DFT results

crystal; space group; case; functional; remark; result
slab model of the orthorhombic Pca21 Hf0.5Zr0.5O2 (101) surface (free-standing, 8 cation layers); -; bare slab strained biaxially to +3%, with c as the polar axis and Hf planes alternating with Zr planes; r²SCAN+rVV10; not checked against measurements; "xx component of the bulk stress tensor at equal strain (x along the 5.19 Å in-plane cell vector, positive for tension) 11.35 GPa; bulk stress σ_yy at the same strain (y in-plane and perpendicular to the 5.19 Å cell edge, tension positive) 6.68 GPa; magnitude of the in-plane shear stress along the 5.19 Å cell edge in the bulk crystal at the same strain 0.04 GPa"
gallium mononitride (GaN); P6_3mc, #186; cleavage fracture on (11-20) planes, wurtzite-type, cleavage plane between layers spaced 1.59 Å apart, exposing gallium and nitrogen on each face; HSE06 on r²SCAN geometries; not checked against measurements; work of cleavage into two relaxed (1×1) surfaces 3.73 J m⁻²
Nb6Zn7; R-3m, #166; relaxed using the r2SCAN functional; HSE06 + Boltzmann transport with a constant mean free path; not checked against measurements; "transverse orbital magnetoresistance Δρ/ρ at Bλ = 100 T nm (averaged over three axes) 4.5 %; transverse orbital magnetoresistance Δρ/ρ at Bλ = 1000 T nm (averaged over three axes) 120 %; relative resistivity change from orbital motion in a longitudinal magnetic field, averaged over three axes at Bℓ = 100 T nm 2.0 %; relative resistivity change from orbital motion in a longitudinal magnetic field, averaged over three axes at Bℓ = 1000 T nm 30 %"
amorphous InGaZnO4 generated with a cooling rate of 3 K/ps; -; "Ga atom (bonded to 4 O; 3.87 Å from the defect) (the lower in coupling of 2 such) at an O vacancy holding one H (charge +1; as H on metal; the missing O was bonded to 2 In and 1 Zn; nearest metals Zn at 1.8 Å, In at 2.1 Å, In at 2.1 Å, Ga at 3.3 Å and Zn at 3.5 Å)"; r²SCAN; "such values missed their lab check; a learned potential made the glass"; "⁷¹Ga quadrupole coupling constant (C_Q) -27.2 MHz; electric field gradient asymmetry parameter 0.79"
ionizing collision of an electron with a free WS molecule yielding W + S⁺ + 2e; -; -; PBE0-D3(BJ)//ωB97X-D3(BJ); "not checked against measurements; includes a large, rough spin-orbit shift; a ground state's spin is unsure"; thermodynamic threshold energy at 0 K 15.12 eV
sp²-bonded amorphous phase of BN; -; reaction B-N + H2 → B-H + H-N of one molecule with one B-N bond, attack on the B of an BN3 unit at one 1.48 Å bond chosen for a low saddle point, leaving N shared by 3 B at 102° and 143° to that bond; PBE0-D3(BJ) on r²SCAN+rVV10 geometries; the glass is a bond-switching model; "calculated supercell bandgap at the Γ point prior to insertion of the molecule 4.21 eV; calculated supercell band gap at Γ with the unreacted molecule nearby 4.21 eV; calculated cell bandgap at the Γ point after the reaction 4.29 eV"
clean m-HfO2(-111); -; ligand transfer O* + CCl4 → O-CCl3* + Cl*, which hands Cl to a top Hf atom (originally bonded to 6 O), 1.31 nm² supercell; RPBE//r²SCAN+rVV10; "not checked against measurements; the ligand ends on another atom"; energy change from the separated reactants to the product -1.33 eV
gaseous Ta(NtBu)⁺; -; singlet, cation of: (tert-butylimido)tantalum; ωB97M-V//ωB97X-D3(BJ); "a ground state's spin is unsure; spin-contaminated"; electronic energy of the triplet state with respect to the singlet state 0.16 eV
*SiCl2F → *SiClF + *Cl on the Ni/Si-terminated NiSi(111) facet; -; -; harmonic transition-state theory on optB88-vdW//rev-vdW-DF2; the same calculation in rev-vdW-DF2 missed its lab check on barriers; "decadic logarithm of the forward rate coefficient in s⁻¹ at 200 °C 9.9; decadic logarithm of the forward rate coefficient in s⁻¹ at 300 °C 10.4; decadic logarithm of the forward rate coefficient in s⁻¹ at 400 °C 10.8; 300 °C reverse rate constant per site at unit coverages, log10(k/s⁻¹) 5.9"
(110) facet of MgF2; -; reaction Mg(hfac)* + F* + Hhfac(g) → Mg(hfac)2* + HF(g) at a top Mg atom (originally bonded to 5 F), 1.58 nm² supercell; r²SCAN+rVV10; "not checked against measurements; a state may be metastable"; energy change on ligand uptake 0.47 eV
a-SiO2 with OH coverage of 4.1 nm⁻²; -; "C atom (in a molecule with no bond to the surface; bonded to H, 2 C and Hf; one of 5 alike) of intact adsorbed HfCp(NMe2)3, adsorbed at a surface density of 0.69 × 10¹⁴ per cm²"; r²SCAN+rVV10; "one small patch, and a learned potential made the glass; the surface is metastable, as it has a lower form; at best metastable, as a reacted form is lower"; "internuclear distance of the carbon-hydrogen bond 1.08 Å; lower end of the C–C bond-length range 1.41 Å; longest C–C bond length 1.42 Å; internuclear distance of the carbon-hafnium bond 2.51 Å; z coordinate relative to the highest non-hydrogen atom of the slab without adsorbate 4.1 Å"
gas-phase ion-pair formation e⁻ + MnCp(OH) → Mn(OH)⁺ + Cp⁻ + e⁻; -; -; B2GP-PLYP-D3(BJ)//ωB97X-D3(BJ); not checked against measurements; thermodynamic threshold energy at 0 K 8.91 eV
reaction Ir(C2H4)2Cp(g) + 3/2 Al(CH3)2Cl(g) → IrAl(s) + 1/2 AlCl3(g) + CpH(g) + 2 C2H4(g) + 3/2 C2H2(g) + 5/2 H2(g); -; -; ωB97M(2) with measured sublimation enthalpies and rev-vdW-DF2's formation energy of the solid; the same calculation in ωB97M-V missed its lab check; ΔH(298 K) of reaction 3.71 eV
boron monophosphide (BP); F-43m, #216; 90° Shockley partial dislocation, Burgers vector 1/6⟨112⟩, line along ⟨110⟩, glide plane (111), core structure: glide set, with the single-period reconstruction, dipole array with cores 16 Å apart; dielectric-dependent r²SCAN hybrid on r²SCAN geometries; "the same calculation in r2SCAN missed its lab check; the cell has little or no gap, so it may not be converged; an electronic state is unsure"; relative core energy ΔE_core (vs the r2SCAN ground-state core, mean of B and P cores) 0.118 eV/Å
gas-phase reaction Ga(OMe)3 → GaH(OMe)2 + HCHO; -; -; r²SCAN-D4//PBE0-D3(BJ); not checked against measurements; enthalpy of activation at 298 K (one step) 153.4 kJ/mol
Si(111), with one H on each top Si atom; -; etch step (*Si)SiHF2 + HCl(g) → *SiH + SiHClF2(g) (HCl breaking the last Si-Si back bond), 1.15 nm² cell; r²SCAN+rVV10; -; length of the newly formed Si–H bond in the product 1.50 Å